| Formula | Space group | Case | Method | Remark | Result | experimental value |
|---|---|---|---|---|---|---|
| tetragonal CaIrSn | P4/nmm | at 4.5 GPa | DFT (r2SCAN) | - | min. optical phonon freq. at Γ (imag. as negative) 92.50 cm^-1 | - |
| tetragonal Sc2VMoGa2 | P-4m2 | - | DFT (LDA) | doubtful | maximum local spin moment 0.000 μ_B | - |
| Ca2VO4 | I4/mmm | on the lattice of Sr2VO4 | DFT (r2SCAN) | without LO-TO splitting | highest Γ-point phonon frequency 556 cm^-1 | - |
| rhombohedral Ga4NAs2P | R3m | - | PET-OMat-S (machine-learned potential) | - | min. optical phonon freq. at Γ (imag. as negative) 49.01 cm^-1 | - |
| PdNiGa2 | P4/mmm | - | WC | - | density of states N(E) averaged over approximately E_F ± 0.2 eV 0.446 states/eV per atom; Fermi velocity averaged over the Fermi surface 6.513 10⁵ m/s | - |
| monoclinic LaLu2F3At6 | Cm | - | r²SCAN+D3(BJ) | - | min. optical phonon freq. at Γ (imag. as negative) 49.53 cm^-1 | - |
| RuPdP | F-43m | - | DFT (PBEsol) | - | V/N 14 Å3/atom | - |
| tetragonal NbTi5C3N3 | P4mm | - | DFT (PBEsol) | - | single-crystal elastic constant C33 602.7 GPa; single-crystal elastic constant C44 182.2 GPa; Poisson's ratio from the Hill-averaged bulk and shear moduli 0.217; polycrystalline longitudinal sound velocity 9.874 km/s; speed of sound (shear waves, polycrystal) 5.938 km/s; elastic Debye temperature θ_D 913.2 K | - |
| Cd2InAl3O8 | R-3m | - | DFT (PBEsol) | - | static ε_r 10 | - |
| hexagonal KGeP | P6_3mc | - | PET-OMAD-S (machine-learned potential) | - | bulk modulus B 38 GPa | - |
| rhombohedral Li4HgN2 | R-3m | - | DFT (PBEsol) | - | single-crystal elastic constant C13 29.63 GPa; single-crystal elastic constant C33 234.8 GPa; single-crystal elastic constant C44 37.01 GPa; Poisson's ratio from the Hill-averaged bulk and shear moduli 0.227; polycrystalline longitudinal sound velocity 4.827 km/s; speed of sound (shear waves, polycrystal) 2.871 km/s | - |
| cubic Zr4GaN3 | Pm-3m | - | hybrid DFT (HSE06) | - | bulk modulus B 199 GPa | - |
| tetragonal In2BP3 | I-4m2 | +3% uniaxial strain along [001] | PET-OMAD-S (machine-learned potential) | - | V/N 20 Å3/atom | - |
| trigonal Ca2SnSe3 | P-3m1 | - | MACE-MPA-0 (machine-learned potential) | - | min. optical phonon freq. at Γ (imag. as negative) 50.58 cm^-1 | - |
| monoclinic MgBe2Te3 | Cc | - | DFT (r2SCAN) | - | average distance from the Te site to its first coordination shell 2.512 Å | - |
| HfSn2S2Se4 | P3m1 | - | rVV10 | - | modulus of rigidity (Hill average) 19.42 GPa; polycrystalline Young's modulus (Hill) 49.19 GPa; single-crystal elastic constant C11 106.9 GPa; single-crystal elastic constant C12 27.91 GPa; single-crystal elastic constant C13 14.87 GPa | - |
| cubic TiRhCuAl | F-43m | - | BLYP | - | V/N 15 Å3/atom | - |
| Na2H6PtO6 | P-3 | - | MACE-MPA-0+D3(BJ) (machine-learned potential) | - | highest Γ-point phonon frequency of the simulation cell 3258 cm^-1 | - |
| tetragonal CuAl3 | P4/nmm | on the lattice of AgAl3 | r²SCAN-L | - | theoretical band gap 0.0 eV | - |
| Pt2AgGa | I4/mmm | - | DFT (PBEsol) | without LO-TO splitting | highest Γ-point phonon frequency 209 cm^-1 | - |
| tetragonal Zr2SiAsTe2 | P-4m2 | - | BEEF-vdW | - | V/N 24 Å3/atom | - |
| cubic Na2PdH6 | Fm-3m | - | hybrid DFT (HSE06) | - | theoretical band gap 3.8 eV | - |
| LiInTe2 | P3m1 | - | hybrid DFT (HSE06) | - | theoretical band gap 1.0 eV | LiInTe2 (tetragonal, I-42d): band gap = 1.5 eV (direct) |
| tetragonal W3Li2 | I4/mmm | - | MACE-MPA-0 (machine-learned potential) | - | highest Γ-point phonon frequency of the simulation cell 310.4 cm^-1 | - |